First-principles data

formula & space group & system & method & result \\
\hline
tetragonal Ni$_{2}$PdSi$_{2}$ & P4/mbm, tetragonal & neutral Ni monovacancy (V$_{\mathrm{Ni}}$), calculated in a cell of 30 atoms & DFT-LDA & density of states within about 0.4 eV of the Fermi energy 0.205 states/eV per atom \\
hexagonal NiSb$_{2}$Y$_{6}$ & P$\bar{6}$2m, hexagonal & neutral Y interstitial (Y$_{\mathrm{i}}$), calculated in a cell of 27 atoms & r²SCAN & density of states within about 0.4 eV of the Fermi energy 0.729 states/eV per atom; DOS spin polarization near E$_{F}$ 5.11 %; highest spin moment of any atom 0.463 Bohr magnetons \\
Mg2Rh5B2Ge & P4/mbm & Zn substituting for Mg, 25% Zn & optB88-vdW & density of states within about 0.4 eV of the Fermi energy 0.239 states/eV per atom \\
cubic Co$_{7}$Si & Fm$\bar{3}$m, cubic & - & GGA-PBEsol & density of states within about 0.4 eV of the Fermi energy 1.376 states/eV per atom; DOS spin polarization near E$_{F}$ -39.65 %; highest spin moment of any atom 1.524 Bohr magnetons \\
tetragonal Au$_{8}$LaPt$_{4}$ & I4/mmm, tetragonal & - & GGA-PBEsol & density of states within about 0.4 eV of the Fermi energy 0.447 states/eV per atom; VRH shear modulus G 43.77 GPa; E$_{Hill}$ 120.7 GPa; c$_{11}$ 272.0 GPa; c$_{12}$ 114.8 GPa; c$_{13}$ 132.5 GPa \\
rhombohedral HfN$_{4}$Ti$_{2}$Zr & R$\bar{3}$m, rhombohedral & - & GGA-PBEsol & density of states within about 0.4 eV of the Fermi energy 0.381 states/eV per atom \\
rhombohedral AlGa$_{3}$Zn$_{3}$ & R$\bar{3}$, rhombohedral & neutral Zn-on-Ga antisite defect (Zn$_{\mathrm{Ga}}$), calculated in a cell of 28 atoms & optPBE-vdW & density of states within about 0.4 eV of the Fermi energy 0.305 states/eV per atom \\
AgCu2Zn3 & P4/mmm & - & GGA-PBEsol & density of states within about 0.4 eV of the Fermi energy 0.228 states/eV per atom \\
gamma2-Al$_{8}$Mn$_{5}$ & - & substitutional Na impurity at the Mn site (Na$_{\mathrm{Mn}}$) (next to 3 Al and 9 Mn), 1 of 10 replaced & GGA-PBEsol & density of states within about 0.4 eV of the Fermi energy 0.671 states/eV per atom; DOS spin polarization near E$_{F}$ -18.42 %; highest spin moment of any atom 2.528 Bohr magnetons \\
rhombohedral FeMgO$_{6}$Sn$_{2}$ & R3, rhombohedral & neutral Sn-on-Fe antisite defect (Sn$_{\mathrm{Fe}}$), calculated in a cell of 40 atoms & GGA-PBEsol & density of states within about 0.4 eV of the Fermi energy 0.276 states/eV per atom; DOS spin polarization near E$_{F}$ -94.50 %; net spin magnetic moment per cell 12 Bohr magnetons; highest spin moment of any atom 3.431 Bohr magnetons \\
tetragonal Bi$_{4}$La$_{2}$Rh & P$\bar{4}$m2, tetragonal & neutral Bi monovacancy (V$_{\mathrm{Bi}}$) (site 1 of 3), calculated in a cell of 28 atoms & HSEsol & density of states within about 0.4 eV of the Fermi energy 0.502 states/eV per atom \\
monoclinic Nb$_{2}$PdSe$_{2}$Te$_{4}$ & Cm, monoclinic & - & r2SCAN+rVV10 & density of states within about 0.4 eV of the Fermi energy 0.255 states/eV per atom; mixing energy relative to PdNb$_{2}$Se$_{6}$ and PdNb$_{2}$Te$_{6}$ in the C2/m structure 1.652 meV per atom \\
Mg2YAg & Cmcm & - & r²SCAN & density of states within about 0.4 eV of the Fermi energy 0.589 states/eV per atom \\
orthorhombic Ru$_{5}$Si$_{3}$ & Pbam, orthorhombic & - & r²SCAN & density of states within about 0.4 eV of the Fermi energy 0.732 states/eV per atom \\
orthorhombic HfO$_{8}$RuW$_{2}$ & Cmm2, orthorhombic & - & r²SCAN & density of states within about 0.4 eV of the Fermi energy 0.329 states/eV per atom \\
Ti2Ru3Ga & P4/mmm & neutral Ga vacancy, 24-atom cell & HSE & density of states within about 0.4 eV of the Fermi energy 0.397 states/eV per atom \\